Computed values

| crystal | space group | case | method | remark | result |
|---|---|---|---|---|---|
| wolframite TaInO4(010) slab | - | terminated by 2 O, with In beneath, from the bulk band edges | HSE06 hybrid DFT | - | ionization potential 7.98 eV |
| GaN | - | interstitial Zr (Zr_{i}) diffusion, +4 charge state | r2SCAN meta-GGA | In r2SCAN a form with the displaced host atom further from the guest, or the host further rearranged, lies up to 0.2 eV below the lowest compact form; this method missed its lab check | migration barrier (within the (0 0 1) plane) 1.36 eV |
| LaAs2 | P21/c, monoclinic | substitutional Sn on the As site, site 4e at 0.28 0.62 0.45 | r2SCAN+rVV10 with HSE06 band edges | - | zero phonon line (electron capture at charge 0) 0.24 eV; relaxation energy (electron capture at charge 0) 0.13 eV; mean phonon energy (electron capture at charge 0) 15 meV; lower bound on the Huang Rhys factor (electron capture at charge 0) 8.2; classical barrier to nonradiative capture (electron capture at charge 0) 0.02 eV |
| GaCoHf(10-10) slab | P-62m, hexagonal | Ga-terminated, with Co beneath and, on the other side, GaCoHf-terminated, with Ga beneath | r2SCAN meta-GGA | - | mean surface energy 2.17 J/m²; mean tensile surface stress averaged over directions 2.1 N/m |
| Ga7InAs8 | F-43m, cubic | Ga vacancy defect, site 24g at 0.0 0.25 0.25 | r2SCAN with HSE06 band edges | - | unpaired electrons (charge +1) 0.00; unpaired electrons (charge -1) 0.00; unpaired electrons (charge -2) 1; unpaired electrons (charge -3) 0.00 |
| MnSr2TeO6(121) slab | I4/m, tetragonal | terminated by a half layer of Te, with SrO beneath, from the bulk band edges | HSE06 hybrid DFT | - | electron affinity 1.72 eV |
| ZnGeAs2(01-12) slab | R3m, rhombohedral | terminated by 2 As, with Ge beneath and, on the other side, Zn-terminated, with Ge beneath | r2SCAN meta-GGA | - | mean surface energy 0.66 J/m²; mean tensile surface stress averaged over directions 0.7 N/m |
| Ba2UO10P2(001) slab | P-1, triclinic | P-terminated, with O beneath | r2SCAN meta-GGA | - | filled surface states above valence top 0.40 eV; tensile surface stress averaged over directions 0.4 N/m |